Calculated properties

DFT-r2SCAN run on TaNbN2 [P-6m2], neutral Nb-on-Ta antisite, 48-atom cell finished: mean outward shift of the defect site's first shell of neighbours = 0.015 Å, largest shift of a host atom = 0.017 Å
DFT-PBEsol run on Ge₃Si₃N₈ [P6̄], neutral missing nitrogen atom (VN) (next to 1 Ge and 2 Si), simulation box of 28 atoms finished: mean outward shift of the defect site's first shell of neighbours = -0.117 Å, largest shift of a host atom = 0.359 Å
DFT-PBEsol run on GeSiO₄ [Pc], neutral missing oxygen atom (VO) (site 4 of 4), simulation box of 24 atoms finished: mean outward shift of the defect site's first shell of neighbours = -0.290 Å, largest shift of a host atom = 0.453 Å
rVV10 run on orthorhombic PdSe2 [Pbca], neutral Se vacancy, 24-atom cell finished: mean outward shift of the defect site's first shell of neighbours = -0.020 Å, largest shift of a host atom = 0.218 Å
DFT-PBE run on MgZnF₄ [Cmmm], neutral missing magnesium atom (VMg), biaxial ε_∥ = -2% on (001) ≡ {001}_tet, 24 atoms/cell finished: mean outward shift of the defect site's first shell of neighbours = 0.133 Å, largest shift of a host atom = 0.163 Å
DFT-PBE run on β-Si₃N₄, neutral missing nitrogen atom (VN) (site 2 of 2), simulation box of 28 atoms finished: mean outward shift of the defect site's first shell of neighbours = -0.095 Å, largest shift of a host atom = 0.187 Å
DFT-r2SCAN run on Nb2W2CN3 [Pm], neutral N vacancy (site 1 of 3), 24-atom cell finished: mean outward shift of the defect site's first shell of neighbours = -0.006 Å, largest shift of a host atom = 0.115 Å
DFT-PBEsol run on HfZrN₂ [P6̄m2], neutral missing nitrogen atom (VN), simulation box of 36 atoms finished: mean outward shift of the defect site's first shell of neighbours = 0.037 Å, largest shift of a host atom = 0.082 Å
DFT-PBE run on Si₅C₂Ge₃ [C2], neutral missing silicon atom (VSi) (site 2 of 3), simulation box of 30 atoms finished: mean outward shift of the defect site's first shell of neighbours = -0.248 Å, largest shift of a host atom = 0.365 Å
DFT-r2SCAN run on InGa2Al3N6 [Pm], neutral Al vacancy (site 2 of 3), 24-atom cell finished: mean outward shift of the defect site's first shell of neighbours = 0.254 Å, largest shift of a host atom = 0.291 Å
DFT-r2SCAN run on Hf2Ta2NbC5 [Cm], neutral Hf-on-Ta antisite (site 1 of 2), 30-atom cell finished: mean outward shift of the defect site's first shell of neighbours = 0.028 Å, largest shift of a host atom = 0.031 Å
DFT-PBEsol run on MgHgZnTe₃ [P3m1], neutral antisite mercury on the zinc sublattice (HgZn), simulation box of 24 atoms finished: mean outward shift of the defect site's first shell of neighbours = 0.133 Å, largest shift of a host atom = 0.137 Å
DFT-PBE run on CdO [F4̄3m], neutral missing oxygen atom (VO), simulation box of 32 atoms finished: mean outward shift of the defect site's first shell of neighbours = -0.203 Å, largest shift of a host atom = 0.203 Å
DFT-PBEsol run on Pb₃STe₂ [I4/mmm], neutral missing lead atom (VPb) (next to 4 S and 2 Te), simulation box of 30 atoms finished: mean outward shift of the defect site's first shell of neighbours = 0.179 Å, largest shift of a host atom = 0.292 Å
DFT-PBE run on Ti₃Se₄ [P6₃/m], neutral missing titanium atom (VTi), simulation box of 28 atoms finished: mean outward shift of the defect site's first shell of neighbours = -0.014 Å, largest shift of a host atom = 0.084 Å
DFT-PBEsol run on MgZn₅O₆ [R3], neutral missing zinc atom (VZn) (site 2 of 3), simulation box of 24 atoms finished: mean outward shift of the defect site's first shell of neighbours = 0.255 Å, largest shift of a host atom = 0.273 Å
PBE+D3(BJ) run on TiSn₂Se₆ [R3̄], neutral missing selenium atom (VSe), simulation box of 36 atoms finished: mean outward shift of the defect site's first shell of neighbours = 0.310 Å, largest shift of a host atom = 0.410 Å
DFT-PBEsol run on Ga₂Al₃P₅ [Imm2], neutral antisite gallium on the aluminum sublattice (GaAl) (site 2 of 2), simulation box of 30 atoms finished: mean outward shift of the defect site's first shell of neighbours = -0.004 Å, largest shift of a host atom = 0.005 Å
DFT-PBEsol run on Pb2HfTiO6 [P4mm], neutral Ti vacancy, 40-atom cell finished: mean outward shift of the defect site's first shell of neighbours = -0.179 Å, largest shift of a host atom = 1.414 Å
DFT-r2SCAN run on C15 HfZn2 [Fd-3m], neutral Hf vacancy, 24-atom cell finished: mean outward shift of the defect site's first shell of neighbours = -0.021 Å, largest shift of a host atom = 0.199 Å
DFT-PBE run on BaClBr [P4/nmm], neutral missing bromine atom (VBr), simulation box of 24 atoms finished: mean outward shift of the defect site's first shell of neighbours = -0.011 Å, largest shift of a host atom = 0.071 Å
DFT-r2SCAN run on AlN [F-43m], neutral Al vacancy, 54-atom cell finished: mean outward shift of the defect site's first shell of neighbours = 0.205 Å, largest shift of a host atom = 0.205 Å
r2SCAN+D3(BJ) run on Hf₂SSe₂Te [P3m1], neutral antisite selenium on the tellurium sublattice (SeTe), simulation box of 24 atoms finished: mean outward shift of the defect site's first shell of neighbours = -0.039 Å, largest shift of a host atom = 0.039 Å
DFT-PBEsol run on LuGaO3 [C2/m], neutral Lu vacancy, 30-atom cell finished: mean outward shift of the defect site's first shell of neighbours = 0.255 Å, largest shift of a host atom = 0.635 Å
PBE+D3(BJ) run on VNbSe4 [P-6m2], neutral Se vacancy (next to 3 V), 24-atom cell finished: mean outward shift of the defect site's first shell of neighbours = 0.269 Å, largest shift of a host atom = 0.696 Å
DFT-PBEsol run on cubic SiP₂, neutral antisite silicon on the phosphorus sublattice (SiP), simulation box of 24 atoms finished: mean outward shift of the defect site's first shell of neighbours = 0.008 Å, largest shift of a host atom = 0.025 Å
DFT-r2SCAN run on In₂AlPAs₂ [Cm], neutral missing phosphorus atom (VP), simulation box of 30 atoms finished: mean outward shift of the defect site's first shell of neighbours = -0.035 Å, largest shift of a host atom = 0.491 Å
DFT-PBEsol run on Zn₂SeTe [P4̄m2], neutral missing tellurium atom (VTe), simulation box of 32 atoms finished: mean outward shift of the defect site's first shell of neighbours = -0.154 Å, largest shift of a host atom = 0.826 Å
DFT-PBEsol run on AlP [Imm2], neutral P vacancy, under -1% of biaxial strain in the (110) plane, 32-atom cell finished: mean outward shift of the defect site's first shell of neighbours = -0.232 Å, largest shift of a host atom = 0.319 Å
DFT-PBE run on SnSi₂ [P3m1], neutral missing tin atom (VSn) (site 2 of 2), simulation box of 24 atoms finished: mean outward shift of the defect site's first shell of neighbours = -0.533 Å, largest shift of a host atom = 0.555 Å
DFT-PBEsol run on CaF₂ [Fm3̄m], neutral missing fluorine atom (VF), simulation box of 48 atoms finished: mean outward shift of the defect site's first shell of neighbours = 0.030 Å, largest shift of a host atom = 0.030 Å
DFT-PBEsol run on diamond cubic Si, neutral single vacancy (VSi), simulation box of 32 atoms finished: mean outward shift of the defect site's first shell of neighbours = -0.169 Å, largest shift of a host atom = 0.169 Å